| Formula | Space group | Case | Functional | Remark | Result | experiment |
|---|---|---|---|---|---|---|
| Ag2F5In | Cmcm | +1% biaxial strain in the (010) plane | GW (G0W0 from HSE06) | - | calculated Eg (direct) 4.774 eV | - |
| S | P3221 | +3% biaxial strain in the (11-20) plane | HSE06+D3 | - | calculated Eg 3.1 eV | unstrained S (Fddd): band gap = 2.65 eV (direct) |
| InIr7 | Fm-3m | - | PBEsol | - | bulk modulus B 337 GPa | - |
| CuLi8 | I4/mmm | -1% biaxial strain in the (100) plane | PET-OMat-S (machine-learned potential) | - | volume per atom 17 Å^3/atom | - |
| Rh3Al3Si | R-3m | - | r2SCAN | - | bulk modulus B 186 GPa | - |
| Cu2InRh | Pmm2 | - | PET-OMAD-S (machine-learned potential) | without LO-TO splitting | highest Γ-point phonon frequency 242 cm^-1 | - |
| Cs2KYBr6 | Fm-3m | - | HSE06 | - | volume per atom 42 Å^3/atom | - |
| CoCuIn6Pd8 | I4/mmm | - | SevenNet-l3i5 (machine-learned potential) | - | E_form -0.4 eV atom⁻¹ | - |